Calculated properties

cubic molybdenum (Im-3m, cubic), under isotropic tensile stress by DFT (r2SCAN) (remark: past the first instability in r2SCAN) → hydrostatic tensile stress (at 6% mean linear strain) 32.8 GPa, hydrostatic tensile stress (at 8% mean linear strain) 38.3 GPa, hydrostatic tensile stress (at 10% mean linear strain) 42.0 GPa, hydrostatic tensile stress (at 12% mean linear strain) 44.2 GPa, hydrostatic tensile stress (at 14% mean linear strain) 45.2 GPa, hydrostatic tensile stress (at 16% mean linear strain) 45.4 GPa
a-ZrSiO<sub>4</sub>, one He atom by transition-state theory on r²SCAN+rVV10 (remark: this method missed its lab check on average over such films; a learned potential made the glass; uncertain by an order of magnitude or more; a real film may be far more permeable) → log10 of the permeability in mol/(m s Pa) (dilute gas, 25 °C, median over 5 cells) -25.4, log10 of the permeability in mol/(m s Pa) (dilute gas, 200 °C, median over 5 cells) -20.9, log10 of the permeability in mol/(m s Pa) (dilute gas, 400 °C, median over 5 cells) -18.6, log10 of the permeability in mol/(m s Pa) (dilute gas, 900 °C, median over 5 cells) -16.3
dissociation of adsorbed C<sub>2</sub>H<sub>2</sub> into adsorbed CHC and H on Al/Ni-terminated NiAl(110) with 3.2 preadsorbed I atoms per nm², slab cell with a surface area of 0.94 nm² by harmonic transition-state theory on optB88-vdW//rev-vdW-DF2 (remark: the same calculation in rev-vdW-DF2 missed its lab check on clean surfaces' barriers; the barrier may be too high, as the path starts above the reactants' lowest state) → log10 of the forward rate constant in s⁻¹ (200 °C) -1.8, log10 of the forward rate constant in s⁻¹ (300 °C) 0.9, log10 of the forward rate constant in s⁻¹ (400 °C) 2.8, log10 of the backward rate constant in s⁻¹ (300 °C, per site at unit coverages) 4.6
pristine Co(0001), reaction butanal → C4H7O* + H* (by C-H scission), 0.84 nm² supercell, gas pressure 10 Pa by transition-state theory on r²SCAN+rVV10 (remark: this method missed its lab check on sticking probabilities; assumes that the H is carried off) → log10 of the net rate per site in s⁻¹, ignoring competing reactions (150 °C) 4.5, log10 of the net rate per site in s⁻¹, ignoring competing reactions (250 °C) 4.4, log10 of the net rate per site in s⁻¹, ignoring competing reactions (350 °C) 4.4, log10 of the net rate per site in s⁻¹, ignoring competing reactions (450 °C) 4.4
single Si vacancy at the mixed Ir/Si-terminated IrSi(010) surface (MnP type), ideal truncation of the bulk crystal by RPBE + transition-state theory with r²SCAN vibrations (remark: the same calculation in r2SCAN missed its lab check on pure metals' adatoms; the perfect crystal would probably distort at 0 K; a lower path may exist; this ideal face wouldn't be stable in equilibrium; the crystal distorts easily, so it may depend on the cell) → log10 of the defect's own diffusion coefficient in cm²/s at 300 °C (across [100]) -12.1
pair of neutral Cu and In atoms in vacuum, lowest electronic state found, classical scattering, repulsive part of the potential, vs. center-of-mass energy by scalar-relativistic ωB97M-V (remark: not checked against measurements) → momentum-transfer cross section (at 100 eV) 4.39 Å², momentum-transfer cross section (at 300 eV) 2.79 Å², momentum-transfer cross section (at 1000 eV) 1.50 Å², momentum-transfer cross section (at 3000 eV) 0.803 Å²
interstitial H in amorphous In2O3, 180-atom sample no. 3 by DFT (r2SCAN) (remark: a learned potential made the glass; not checked against measurements; the RPA puts such levels lower in energy) → transition level below conduction band (+1/-1, between each charge's most stable site, counting only the hydride at -1) -1.57 eV
C dangling bond with three Si neighbors and an added H atom near the polar 4H-SiC/SiO<sub>2</sub> interface, interface 2 (SiO<sub>2</sub> on the carbon face, (000-1), of 4H-SiC), 0.9 Å into the 4H-SiC by DFT (r2SCAN) (remark: one site in one model; a lower structure may be missing; the same calculation in HSE06 missed its lab check) → passivation reaction energy (negative if exothermic) exchanging atoms with H2 molecules (Fermi level at mid-gap of 4H-SiC) -2.04 eV
O-site F dopant in amorphous InGaZnO (In/Ga/Zn = 2/1/3), charge +1, as a fluoride ion, with F bonded to In at 2.17 Å, Zn at 2.38 Å, In at 2.42 Å by DFT (r2SCAN) (remark: a learned potential made the glass) → highest harmonic wavenumber of the defect's atoms, with the host held 352 cm-1, Bader charge of that F -0.82 e
dissociative attachment process e + GeH<sub>2</sub>Br → H + GeHBr⁻ in the gas phase by ωB97M-V//ωB97X-D3(BJ) (remark: not checked against measurements) → thermochemical threshold energy at 0 K 0.50 eV
gaseous NbBr2⁺, triplet, cation of: niobium dibromide by r²SCAN-D4//ωB97X-D3(BJ) (remark: the singlet is spin-contaminated, so the true gap is probably about twice this) → electronic energy of the singlet relative to the triplet 0.30 eV
N-for-O substitution in amorphous Ga-Zn oxide with 1 Ga to every 2 Zn, O site, original bond lengths 1.92 Å (Ga) and 1.96, 1.99, 2.09 Å (Zn) by DFT (r2SCAN) (remark: a learned potential made the glass; not checked against measurements, and a related check on crystals missed; the RPA puts such levels lower in energy; one site in one model) → transition level below conduction band (+1/-1) 1.15 eV
anatase TiO2 with 1 Sc for Ti and 1 Ta for Ti in 16 formula units, lowest arrangement found, stress-free, space group Pmm2, the ideal anatase cell's axes a ≤ b, single domain at 0 K and fixed strain by r²SCAN+rVV10 with PBEsol's Born charges and ε∞ (remark: this method missed its lab check) → permittivity between fields of ±1 MV/cm (along a) 64.8, polarization induced by 1 MV/cm (along a) 5.65 μC/cm², energy density stored at 1 MV/cm (along a) 2.69 J/cm³
amorphous Ga<sub>2</sub>O<sub>3</sub>, Ga atom (bonded to 5 O; 3.94 Å from the defect) at interstitial H (charge -1; as a hydroxyl; nearest metals Ga at 2.5 Å, Ga at 2.6 Å, Ga at 2.6 Å, Ga at 2.7 Å and Ga at 3.0 Å) by HSE06 on r²SCAN geometries (remark: such values missed their lab check; a learned potential made the glass; metals trap two of the electrons, and in HSE06 such forms are almost never as stable as charge +1) → quadrupole coupling C_Q of ⁷¹Ga 15.7 MHz
the gas-phase reaction HN(CH3)2 + SiH(OSiH3)3 → H2 + Si(OSiH3)3(N(CH3)2), second reactant: a molecular model of a hydride; surface modeled: silica by ωB97X-D3(BJ) → H-N distance (reacting bond in the first reactant) 1.01 Å, H-N Mayer bond order (reacting bond in the first reactant) 0.98, Si-H distance (reacting bond in the second reactant) 1.47 Å, Si-H Mayer bond order (reacting bond in the second reactant) 0.97, Hirshfeld charge on the Si at the reaction site in the second reactant 0.56 e
amorphous In-Zn oxide (In:Zn = 1:1), O atom (bonded to 4 In; 3.04 Å from the defect) at an O vacancy (charge +2; the missing O was bonded to 3 In and 2 Zn; nearest metals In at 2.0 Å, In at 2.4 Å, Zn at 2.5 Å, Zn at 2.7 Å and In at 2.7 Å) by DFT (r2SCAN) (remark: not checked against measurements; a learned potential made the glass; without the cell's charged background, about 0.2 eV higher per unit of positive charge; with the core hole its sign may differ) → initial-state O 1s binding-energy shift (relative to its element's mean in the defect-free film) 0.39 eV, initial-state O 1s binding-energy shift (relative to the same atom without the defect) -0.01 eV
orthorhombic barium aluminum silicide (BaAl<sub>2</sub>Si<sub>2</sub>) (Cmcm, orthorhombic), crystal structure from r2SCAN, cell edges a, c, b in order of increasing length by r²SCAN + SOC → ballistic conductance per area (across the (111) plane) 0.145 ×10¹⁵ S/m²
the aqueous cleavage of the Si-N bond of SiF2-NH in the ring SiF2NH(SiH2NH)2 (a cluster model of silicon nitride) by OH⁻, 3 further explicit waters, etchant at 1 mol/L, associative path by PBE0-D3(BJ)/SMD//B3LYP-D4 (remark: this method missed its lab check; in ωB97M-V/SMD it lies below a neighboring minimum, so is no barrier from that side) → Gibbs energy of the third transition state relative to the separated reactants (Si-N breaks and H transfer, 25 °C) 6.4 kJ/mol
the reaction Al(Me-amd)(CH3)2* → Al(Me-amd)(CH3)* + CH3* on Al/Sc-terminated Al3Sc(111), Me-amd: N,N'-dimethylacetamidinate by r²SCAN+rVV10//rev-vdW-DF2 (remark: this method puts whole depositions too far uphill) → reaction energy (each species adsorbed separately) -0.26 eV
PSG with a 1:8 P:Si atomic ratio (modeled as Si<sub>32</sub>P<sub>4</sub>O<sub>74</sub>), one HF molecule, bottleneck geometry for a single cell: centre to nearest atom of the empty glass 2.12 Å, shortest guest–glass separation H···O 1.96 Å by r²SCAN+rVV10 (remark: not checked against measurements; the glass is a bond-switching model; a lower path may be missing) → barrier to permeation (highest point of the easiest path through the glass, relative to the free gas) -0.11 eV, barrier to diffusion (highest point of the easiest path through the glass, relative to the lowest site) 0.69 eV, zero-point correction to the barrier to permeation 0.06 eV
YAG (yttrium aluminium garnet) (Ia-3d, cubic), As dopant on an O site, Δμ<sub>i</sub> = 0 for all elements, relative to the elemental phases by r²SCAN with HSE06 band edges (remark: not checked against measurements) → formation energy with Fermi level in mid gap 9.60 eV, most stable charge with Fermi level in mid gap 1 e
Si-Si bond oxidation by H<sub>2</sub>O<sub>2</sub> in water (silicon cluster model SiH(SiH<sub>3</sub>)F-SiH<sub>3</sub>), 1 M etchant, +3 explicit H2O, multi-step oxidation by ωB97M-V/SMD//B3LYP-D4 (remark: this method missed its lab check; the change with temperature is unreliable) → Gibbs energy barrier at 80 °C (largest rise from the reactants or any minimum reached first) 84.5 kJ/mol, log10 of the Eyring rate per bond in s⁻¹ (80 °C, 1 mol/L of etchant) 0.4
adsorbed SiH<sub>2</sub>I<sub>2</sub> on clean Pnma NiSi(010), with b the shortest cell edge, molecularly adsorbed at 0.89 per nm² by r²SCAN+rVV10 (remark: partly dissociated, with a bond stretched by over 18%; the thin slab distorts; the surface is metastable, as it has a lower form; at best metastable, as a reacted form is lower in r2SCAN+rVV10) → shortest bond from adsorbate I to surface Si 2.62 Å, shortest bond from adsorbate Si to surface Si 2.38 Å, largest change in I-Si bond length on adsorption 0.485 Å, largest change in Si-H bond length on adsorption 0.018 Å
Ir(MeCp)(cod)/purge/O<sub>3</sub>/purge thermal ALD cycle for Ir growth on Ir(211), doses: 10 Pa for 2 s then 100 Pa for 10 s, with 5 s purges, cod: 1,5-cyclooctadiene by a mean-field microkinetic model on rev-vdW-DF2 (worse than guessing on published processes) (remark: this model missed its lab check; every site acts as a step edge in the model; the precursor already loosens a ligand as it lands; the model has no sink for the precursor's carbon, so any that stays limits growth; no sign that the precursor is stable; saturation is unsure, as dense layers rebuild the surface; rests on which adsorbates are assumed to crowd each other; the precursor may go on decomposing, so the real window may end far lower; the film may be impure; the window has gaps; near this end, the outcome rests on a by-product's vapour pressure, which is very unsure; near this end, etching may be this functional's error) → highest temperature of the ALD window (scanned from 50 to 400 °C) 375 °C